First-principles data

orthorhombic Ag3Cu3Sn2 (space group No. 25), ε_biax = -1% in the (001) plane | GGA-PBE | average DOS within approximately ±0.2 eV of the Fermi level: 0.277 states/eV per atom
tetragonal HgPb2 (space group No. 140), constrained to the RhPb2 lattice | optB86b-vdW | average DOS within approximately ±0.2 eV of the Fermi level: 0.376 states/eV per atom
tetragonal MnFeCo6 (space group No. 123) | DFT-LDA | average DOS within approximately ±0.2 eV of the Fermi level: 1.614 states/eV per atom | spin polarization P close to the Fermi level: 37.26 % | largest atomic spin magnetic moment: 2.323 Bohr magnetons
monoclinic WMo2AlN4 (space group No. 8), ε_biax = +0.75% in the (001) plane | DFT-LDA | average DOS within approximately ±0.2 eV of the Fermi level: 0.368 states/eV per atom
trigonal SnNbS2Se2 (space group No. 156) | rVV10 | average DOS within approximately ±0.2 eV of the Fermi level: 0.532 states/eV per atom
A15 V3Al, ferromagnetic | r²SCAN+rVV10 | average DOS within approximately ±0.2 eV of the Fermi level: 1.123 states/eV per atom | spin polarization P close to the Fermi level: -31.17 % | largest atomic spin magnetic moment: 0.510 Bohr magnetons
SnReTe4 (space group P-6m2) | GGA-PBE | average DOS within approximately ±0.2 eV of the Fermi level: 0.675 states/eV per atom
trigonal Ga2NP (space group No. 156), ε_biax = -1.2% in the (0001) plane | GGA-PBE | average DOS within approximately ±0.2 eV of the Fermi level: 0.083 states/eV per atom
tetragonal Fe5Pt3Ni2 (space group No. 123), uniaxial [100] strain of +1.5%, laterally clamped | GGA-PBEsol | average DOS within approximately ±0.2 eV of the Fermi level: 0.723 states/eV per atom | spin polarization P close to the Fermi level: -48.75 % | largest atomic spin magnetic moment: 2.795 Bohr magnetons | energy difference ΔE with respect to the unstrained lattice: 3.188 meV atom⁻¹ | applied uniaxial stress (σ > 0 for tension): 5.648 GPa
B2 CaCd, constrained to the CaIn lattice | DFT-LDA | average DOS within approximately ±0.2 eV of the Fermi level: 0.627 states/eV per atom | ⟨vF⟩: 7.044 10⁵ m/s
L10 PdHg, ε_biax = +4.5% in the (001) plane | AM05 | average DOS within approximately ±0.2 eV of the Fermi level: 0.399 states/eV per atom | ⟨vF⟩: 7.954 10⁵ m/s | energy difference ΔE with respect to the unstrained lattice: 16.75 meV atom⁻¹ | avg. in-plane stress (+ = tension): 1.875 GPa
orthorhombic Ti2W5 (space group No. 69), uniaxial strain ε = +2% along [100] | GGA-PBE | average DOS within approximately ±0.2 eV of the Fermi level: 0.850 states/eV per atom
tetragonal Mg4As2Te (space group No. 123), constrained to the Mg4As2Se lattice | PBE+D4 | average DOS within approximately ±0.2 eV of the Fermi level: 0.440 states/eV per atom
tulameenite (FePt2Cu) | GGA-PBEsol | average DOS within approximately ±0.2 eV of the Fermi level: 0.770 states/eV per atom | ⟨vF⟩: 3.691 10⁵ m/s | spin polarization P close to the Fermi level: -60.24 % | largest atomic spin magnetic moment: 3.133 Bohr magnetons
monoclinic Bi2Sb2P3Br3 (space group No. 8) | DFT-LDA | average DOS within approximately ±0.2 eV of the Fermi level: 0.287 states/eV per atom
SnSi3C2Ge2 (space group Cm), +1% biaxial strain in the (010) plane | DFT-LDA | average DOS within approximately ±0.2 eV of the Fermi level: 0.254 states/eV per atom